Calculated properties

Compound & Space group & Functional & Remark & ΔEf [eV/atom] \\
\hline
Ca2Rh3Co2B4 & Fmmm & r2SCAN meta-GGA & - & -0.53 \\
TaRu5 & P-62m & HSE06 hybrid DFT & - & -0.14 \\
Al3In3P4As2 & P3m1 & PET-OMAD-S (machine-learned potential) & - & -0.33 \\
Ca3Zn5O8 & P3m1 & r2SCAN meta-GGA & - & -2.07 \\
Ca3Al2GaSi2NbO14 & C2 & GGA-PBEsol & - & -2.94 \\
KAgCdS2 & P2/c & PET-MAD-S 1.6+D3(BJ) (machine-learned potential) & - & -0.86 \\
V4NbSi4 & I4/m & DFT-LDA & doubtful: it includes the strain energy of another functional's geometry & -0.11 \\
Mg3STe2 & P-3m1 & MS-B86bl & - & -0.98 \\
GaGe5 & P-6m2 & BLYP & doubtful: it includes the strain energy of another functional's geometry & 0.52 \\
HfPt2Cu & I4/mmm & vdW-DF3-opt2 & - & -0.89 \\
Cs5F4Cl & C2/m & rMS-RPBEl & doubtful: it includes the strain energy of another functional's geometry & -2.34 \\
Hg3Al3S3IBr2 & P31m & r2SCAN meta-GGA & - & -0.88 \\
YPd2Ge2 & I4/mmm & r2SCAN meta-GGA & - & -0.85 \\
MgRhPtAu & Pmmm & PET-MAD-S 1.6 (machine-learned potential) & - & -0.41 \\
CaRuSi2 & P4/mmm & HSE06 hybrid DFT & - & -0.44 \\
Ba4Sr2Te3S3 & Cm & revTPSS & doubtful: it includes the strain energy of another functional's geometry & -2.00 \\